Q: What does r2SCAN on r2SCAN+rVV10 geometries give for a surface Ru atom (bonded to O and 9 Ru, and to B of the adsorbate; 1.1 Å below the adsorbate-free surface's top heavy atom) beside intact adsorbed BH3 on Ru(0001) surface with a 1/4 ML p(2×2) oxygen adlayer in hcp hollow sites (surface coverage 0.99 nm⁻²) (remark: at best metastable, as a reacted form is lower)?
A: The Bader charge of Ru (ground state) is 0.16 e and the Bader charge of Ru (with the core hole, counting its charge) is -0.16 e.

Task: estimate the PBEsol result for orthorhombic nickel monosilicide (NiSi) (Pnma) (MnP-type, b < a < c, uniaxial tension along [010], all other stress components relaxed) (remark: not checked against measurements; not well converged with the k-mesh, so an early peak may not be real).
Answer: engineering tensile strain at the peak stress 16.4 %

Task: estimate the RPBE on r2SCAN+rVV10 geometries result for one Al atom on defect-free freestanding single-layer 1T-ZrS2 (remark: not checked against measurements; may not be converged).
Answer: barrier to pass through the sheet from where it lands 2.44 eV

Q: What does HSE06 on r2SCAN+rVV10 geometries give for Mg_Hf at the 180° domain wall on (010) in polar orthorhombic Hf0.5Zr0.5O2 (space group Pca2_1) (no reversal of the tetragonal pattern, no shift between polar layers, [001]-ordered alternating cation planes, defect charge -2 e, site (0, 0, 0) in the nonpolar parent cell, areal defect density on the wall 1/(53 Å²)) (remark: not checked against measurements; the wall slides freely from some places; uncorrected for its images' field, which can attract the wall)?
A: The binding energy to the wall (positive if they attract) is 0.038 eV.

Task: estimate the ωB97M-V/SMD//B3LYP-D4 result for the first transition state in the aqueous cleavage of the Si-Si bond of SiH2(OH)-Si(OH)3 (a cluster model of silicon) by water (3 further explicit waters, in pure water, associative path; at this point: Si-O forms and H transfer).
Answer: Si-Si Wiberg bond order (bond to the leaving group) 0.86, intrinsic atomic orbital charge on the central Si 0.81 e, intrinsic atomic orbital charge on the leaving Si 1.45 e and Si-O Wiberg bond order (forming bond) 0.52

Task: estimate the PBEsol on HSE06 geometries result for a vacancy of Si in diamond cubic Si (Fd-3m) (charge -1, spin 1/2, about C2v symmetry, nucleus: Si with 4 Si at 2.36 to 2.37 Å, 6.12 Å from the atom with the most spin, mean of 2 alike) (remark: not the lowest state that a search found; the ground state is unsure).
Answer: net spin on the atom (in its Voronoi cell) 0.012 electrons

Task: estimate the transition-state theory on r2SCAN+rVV10 result for the reaction O-H* + SiH3(NSi2H6) → O-SiH2(NSi2H6)* + H2 on a-SiO2 (4.1 OH/nm²) (at a gas pressure of 10 Pa, in a 1.45 nm² simulation cell) (remark: this method missed its lab check on sticking probabilities; one patch of a glass that a learned potential made; the slab has a lower form; with estimated vibrations).
Answer: log10 of the net rate per site in s⁻¹, ignoring competing reactions (150 °C) -9.8, log10 of the net rate per site in s⁻¹, ignoring competing reactions (250 °C) -8.4, log10 of the net rate per site in s⁻¹, ignoring competing reactions (350 °C) -7.4 and log10 of the net rate per site in s⁻¹, ignoring competing reactions (450 °C) -6.6

Task: estimate the DD-r2SCAN result for Ag_Si in β-silicon nitride (overall spin moment 2 μB when the defect charge is -1, 1 μB when it is -2) (remark: such barriers missed their lab check, and real ones can be far lower).
Answer: Marcus capture barrier (hole capture at charge -2) 1.29 eV

Task: estimate the r2SCAN+rVV10 result for orthorhombic antipolar Hf0.5Zr0.5O2 (space group No. 61, Pbca) containing indium on 12.5% of its cation sites and charge-balancing oxygen vacancies on 3.12% of its O sites (zero pressure, one Hf14Zr14In4O62 SQS).
Answer: effective coordination number of O 3.4 and mean bond length of O 2.138 Å

Task: estimate the r2SCAN + T-matrix result for In on Si's site in zinc-blende GeSi (F-43m) (ordered model, charge -1) (remark: not checked against measurements; the real, disordered material conducts heat much less well).
Answer: resonant phonon-scattering frequency 2.0 THz

Task: estimate the RPBE//r2SCAN+rVV10 result for HfI4 adsorbed on bare Cu(111) (0.88 nm² cell) (remark: not checked against measurements).
Answer: molecular adsorption energy (negative if bound) 0.05 eV

Task: estimate the HISS result for P_O in cubic magnesia (MgO) (Fm-3m) (overall spin moment 0 μB when the defect charge is +3, 1 μB when it is +2) (remark: it has rearranged away from the named sites; a lower electronic state was found; one charge is never the lowest (negative U); such values missed their lab check).
Answer: relaxation energy (charge +3, from the geometry of charge +2) 3.39 eV and relaxation energy (charge +2, from the geometry of charge +3) 3.09 eV

Task: estimate the r2SCAN+rVV10//rev-vdW-DF2 result for tetragonal tungsten oxide tetrafluoride (WOF4) (I4) (remark: not checked against measurements; has imaginary modes).
Answer: harmonic free energy of formation at 200 °C (from solid W and O2 gas at 1 bar and F2 gas at 1 bar) -2.479 eV/atom, harmonic free energy of formation at 300 °C (from solid W and O2 gas at 1 bar and F2 gas at 1 bar) -2.415 eV/atom and harmonic free energy of formation at 400 °C (from solid W and O2 gas at 1 bar and F2 gas at 1 bar) -2.351 eV/atom

Task: estimate the PW6B95-D3(BJ)//ωB97X-D3(BJ) result for the RhCl(PF3)2···HCl precursor complex on the gas-phase oxidative-addition pathway to RhHCl2(PF3)2 (in the singlet electronic state) (remark: not checked against measurements).
Answer: enthalpy at 298 K relative to the separated reactants -72.2 kJ/mol

Task: estimate the r2SCAN+rVV10//rev-vdW-DF2 result for the (102) surface of Rh2Si (Pnma) (outer planes as cut: Rh/Rh/Rh/Rh at depths of 0.0/0.5/0.9/1.1 Å, axes: 5.5 × 3.9 × 7.4 Å) (remark: not checked against measurements).
Answer: surface energy (at mid-range chemical potentials) 3.41 J/m²

Q: What does RPBE//rev-vdW-DF2 give for the reaction Ir(Me-amd)(CO)* → Ir(CO)* + Me-amd* on Si-terminated IrSi(011) (axes b < a < c) (Me-amd: N,N'-dimethylacetamidinate) (remark: this method puts whole depositions too far uphill)?
A: The reaction energy (each species adsorbed separately) is -0.30 eV.

Q: What does r2SCAN+rVV10//rev-vdW-DF2 give for the reaction SiH2N(CH3)2* → SiHN(CH3)2* + H* on Co/Si-terminated CoSi(100) (remark: the same calculation in rev-vdW-DF2 missed its lab check; the slab's lower magnetic state isn't used)?
A: The activation barrier from the adsorbed reactant is 0.51 eV.

Q: What does r²SCAN give for an O atom (bonded to 1 In and 2 Zn; 3.55 Å from the defect) at an O vacancy (charge +2; the missing O was bonded to 2 In and 2 Zn; nearest metals In at 2.4 Å, Zn at 2.7 Å, In at 2.8 Å, Zn at 3.2 Å and In at 3.6 Å) in amorphous In-Ga-Zn-O (In:Ga:Zn = 2:1:2) (remark: not checked against measurements; a learned potential made the glass; includes a lasting rearrangement of the glass; without the cell's charged background, about 0.2 eV higher per unit of positive charge; with the core hole its sign may differ)?
A: The initial-state O 1s binding-energy shift (relative to its element's mean in the defect-free film) is -0.21 eV and the initial-state O 1s binding-energy shift (relative to the same atom without the defect) is -0.10 eV.

Task: estimate the LAK result for substitutional Al_N in the a-HfO2-based stack between TiN(111) electrodes, O excess 5.2 nm⁻² (interface 1, electrode-side interfacial plane, coordination 6 Ti, 8.6×10^13 cm^-2) (remark: one site in one model; the defect moves or rebonds away from this site; includes a wider rearrangement of the stack; not checked against measurements).
Answer: formation energy at the electrode's Fermi level (against fcc Al and N2 molecules) 6.03 eV

Task: estimate the harmonic transition-state theory on RPBE//rev-vdW-DF2 result for the splitting of surface-bound Mo(NH)Cl4 into surface-bound MoNCl4 and one hydrogen adatom on the (001) face of beta-Mo2N terminated by molybdenum and nitrogen (remark: only an estimate, as no saddle converged; further bonds break past the saddle).
Answer: log10 of the forward rate constant in s⁻¹ (200 °C) -1.2, log10 of the forward rate constant in s⁻¹ (300 °C) 1.5, log10 of the forward rate constant in s⁻¹ (400 °C) 3.4 and log10 of the backward rate constant in s⁻¹ (300 °C, per site at unit coverages) 1.7

Task: estimate the HSE06 on r2SCAN geometries result for a Ga atom (bonded to 4 O; 3.99 Å from the defect) at an O vacancy holding one H (charge +1; as H on metal; the missing O was bonded to 1 In, 1 Ga and 1 Zn; nearest metals Ga at 1.8 Å, Zn at 2.1 Å, In at 2.4 Å, Zn at 3.0 Å and Ga at 3.5 Å) in amorphous InGaZnO4 (a-InGaZnO4) (remark: such values missed their lab check; a learned potential made the glass; includes a lasting rearrangement of the glass; the sign means little, as η is near 1).
Answer: quadrupole coupling C_Q of ⁷¹Ga -6.4 MHz

Q: What does PBEsol give for rutile TiO2 with 1 N for O and 1 F for O in 16 formula units (lowest arrangement found, stress-free, space group Fmm2, the ideal rutile cell's axes a ≤ b) (remark: not checked against measurements; functionals disagree on how polar it is; the cell is polar, so this may be a frozen ferroelectric's response; undoped rutile TiO2 comes out much too soft; includes local shifts around the defects)?
A: The ionic polarization from formal charges is 9.5 μC/cm².

Task: estimate the r2SCAN on r2SCAN+rVV10 geometries result for the reaction Hf-O + H2O → Hf-OH + H-O of one molecule with one Hf-O bond in non-crystalline Hf2Si2O5N2 (average of 3 typical bonds) (remark: barely checked against measurements; a learned potential made the glass; probably about 0.2 eV too low, to judge by coupled cluster on molecules; the search is unsure in glasses with a metal; many such bonds gave no path; at some sites the attacked bond doesn't fully break; a higher saddle may lie on the way; at some sites a higher saddle may lie on the way).
Answer: transition-state energy (relative to the free gas and the empty glass) 1.25 eV

Task: estimate the PBEsol ΔSCF on HSE06+D3(BJ) geometries result for a Hf atom (bonded to 6 O at 1.96 to 2.34 Å; 2.2 Å into the amorphous HfO2 from the interface) in a stack of amorphous HfO2 film on a monolayer of WS2 (remark: atoms' shifts narrowly missed their lab check; one small model of the interface; the frozen core made Hf's shifts 21% too large in test molecules).
Answer: core-level Hf 4f binding-energy shift (relative to the mean line inside the amorphous HfO2) -0.19 eV, initial-state part of the Hf 4f shift (relative to the mean line inside the amorphous HfO2) -0.18 eV and final-state (screening) part of the Hf 4f shift (relative to the mean line inside the amorphous HfO2) -0.01 eV

Task: estimate the r2SCAN+rVV10 result for a 6-atom Ta cluster on monolayer h-BN (lowest flat-lying form).
Answer: shortest Ta-Ta distance within the cluster 2.38 Å, shortest distance to a surface N atom 2.18 Å, net Bader charge on the cluster 1.95 e, net Hirshfeld spin moment on the cluster 1.9 μB and adhesion energy against the free cluster frozen in this shape (positive if bound) 5.67 eV

Task: estimate the PBEsol on r2SCAN geometries result for an extra Pd atom in amorphous Ti37Al27C36 (relaxed from the largest voids, mean over sites) (remark: the same calculation in r2SCAN missed its lab check; a learned potential made the glass; single hops understate the barrier to diffusion).
Answer: barrier of the easiest single hop 0.73 eV and solution energy at the easiest hop's saddle (against bulk Pd) -0.43 eV

Task: estimate the RPBE + a Boltzmann size-effect model result for tetragonal Cu2As (P4/nmm) (orientation-averaged, single crystal, diffuse surface scattering (p = 0)) (remark: not checked against measurements; its bulk resistivity comes from a calculation that missed its lab check).
Answer: thin-film resistivity at 295 K (5 nm thick) 27.8 μΩ cm, thin-film resistivity at 295 K (10 nm thick) 22.5 μΩ cm, thin-film resistivity at 295 K (20 nm thick) 19.8 μΩ cm and thin-film resistivity at 295 K (50 nm thick) 18.3 μΩ cm

Q: What does RPBE//rev-vdW-DF2 give for H2* dissociation to 2 H* on Si-terminated tetragonal MoSi2(112) in the presence of preadsorbed hydrogen (9.7 atoms/nm²) (A = 1.24 nm²) (remark: not checked against measurements; the surface itself rearranges)?
A: The reaction energy (each species adsorbed separately) is 0.28 eV.

Task: estimate the ωB97M-V//ωB97X-D3(BJ) result for gaseous SnMe3(OPh) (name: trimethyl(phenoxo)tin).
Answer: change in the cation's energy on relaxing from the neutral's geometry -0.43 eV

Task: estimate the r2SCAN with semicore states result for an O atom (bonded to 2 Ga and 1 Zn at 1.79 to 1.96 Å) in amorphous Ga-Zn mixed oxide with a molar Ga-to-Zn ratio of 2:1 (defect-free, melt-quenched sample 1) (remark: such values missed their lab check; a learned potential made the glass).
Answer: quadrupole coupling C_Q of ¹⁷O 5.86 MHz

Q: What does PBEsol (partly with r2SCAN force constants) + T-matrix and Boltzmann transport give for Er_Zn in B4 zinc(II) oxide (defects of charge +1, no scattering by free electrons or holes, mean over crystal directions) (remark: the same calculation in r2SCAN missed its lab check on dopants that give free carriers; the defect's scattering is probably a little low)?
A: The lattice thermal conductivity at 300 K (1e17 defects/cm³) is 46.3 W/(m K), the lattice thermal conductivity at 300 K (1e18 defects/cm³) is 45.4 W/(m K), the lattice thermal conductivity at 300 K (1e19 defects/cm³) is 40.4 W/(m K), the lattice thermal conductivity at 300 K (1e20 defects/cm³) is 26.2 W/(m K) and the lattice thermal conductivity at 300 K (1e21 defects/cm³) is 10.2 W/(m K).

Task: estimate the r²SCAN result for silicon dangling bond with two N neighbors and one O neighbor, near the interface between Si(001) and Si2N2O (3.4 Å into the amorphous Si2N2O from interface 2, total charge 0, reaction: Si-H + NH3 → Si-NH2 + H2) (remark: one path at one site in one model; the bonds that change differ from those named; only H's modes are counted; not checked against measurements).
Answer: zero-point correction to the forward barrier (with hydrogen) -0.187 eV, zero-point correction to the forward barrier (with deuterium) -0.132 eV, zero-point correction to the reverse barrier (with hydrogen) -0.029 eV, zero-point correction to the reverse barrier (with deuterium) -0.021 eV, zero-point correction to the reaction energy (with hydrogen) -0.157 eV and zero-point correction to the reaction energy (with deuterium) -0.111 eV